First-principles data

Formula	Case	Functional	Remark	Total energy difference with respect to the polar Pca2_1 polymorph [meV per formula unit]
P21/c-phase Hf0.5Zr0.5O2 with 3.12% of the cation sites taken by La and 1.56% of the anion sites taken by F	fully relaxed, single Zr16Hf15LaO63F SQS	DFT (PBEsol)	not checked against measurements	-48.5
antipolar orthorhombic (Pbca) HfO2 with Mg on 3.12% of the cation sites and Ta on 6.25% of the cation sites	stress-free, one quasi-random Hf29Ta2MgO64 cell	r2SCAN+rVV10	not checked against measurements	-18.8
dual cation-doped m-ZrO2 (P21/c) with Al on 6.25% and Si on 3.12% of cation sites and charge-compensating vacancies on 1.56% of O sites	fully relaxed, single Zr29Al2SiO63 SQS	r2SCAN+rVV10	not checked against measurements; the polar phase is strongly distorted; the monoclinic phase is strongly distorted	-19.8
Hf0.25Zr0.75O2 in the tetragonal P42/nmc structure with Sc replacing 12.5% of the cations, charge-balanced by vacancies on 3.12% of the O sites	fully relaxed, single Zr21Hf7Sc4O62 SQS	r2SCAN+rVV10	this method missed its lab check	-3.7